DFT-PBEsol gives orthorhombic BaGe2PdRh (space group F222) (at 0.5 GPa) a volume of 20.9 Å³/atom. DFT-r2SCAN predicts that orthorhombic BrClSr (space group Cmmm) has a volume of 36.3 Å³/atom. DFT-PBEsol gives monoclinic CCuPS (space group Pm) a volume of 17.4 Å³/atom. DFT-r2SCAN predicts that monoclinic HgMg2SeTe4Zn2 (space group Cm) (+2% biaxial strain in the (010) plane) has a volume of 31.3 Å³/atom.